Simulation summary

- FeMnY2O6 (No. 14), (010) surface: DFT (r2SCAN) surface energy γ 1.36 J m-2
- SrTaF7 (P21/m): r2SCAN0 atomic volume 12.9 Å³/atom
- CrSi (P213), no spin: DFT (r2SCAN) shear modulus 134 GPa, elastic modulus 335 GPa [measured: CrSi (P213): Young's modulus = 269.78 GPa]
- Zn3Rh4Sb (No. 139), (100) surface: DFT (r2SCAN) work function 4.72 eV
- lanthanum monotelluride (No. 194): r2SCAN+rVV10 density 6.42 g/cc, energy relative to the most stable decomposition products 85 meV/atom, atomization energy per atom 5.12 eV atom⁻¹, DOS at EF 0.63 per eV per atom [measured: LaTe (cubic, Fm-3m): density = 6.68 g/cm³ (theoretical density)]
- Bi4ZnLa2 (No. 115): DFT (PBEsol) logarithmic average phonon frequency ω_log 8.7 meV, electron–phonon coupling constant times mean square phonon energy 34 meV²
- AuIr3 (No. 166): r2SCAN, from the Fermi surface average plasma frequency ωp 7.43 eV
- BeZn3Te4 (No. 215): DFT (r2SCAN) atomic volume 27.0 Å³/atom